Pd4Pt2Ag in R-3m by r²SCAN → CIELAB lightness L* 86, CIE 1976 a* coordinate 2, b* value 3, C* 3
NbFeAl2 in P4/mmm by r²SCAN → real relative permittivity (n² − k²) at 633 nm 3.5, imaginary part of the relative permittivity at 633 nm 20
TlBr4 in C2/m by r2SCAN+rVV10 → mean Bader effective charge QB of Tl 1.15 e, mean Bader effective charge QB of Br -0.29 e
TiNi12Ge3 in P4/mmm by r²SCAN → reflectance at a wavelength of 450 nm 59 %, reflectance at a wavelength of 550 nm 63 %, reflectance at a wavelength of 633 nm 69 %, reflectance at a wavelength of 650 nm 69 %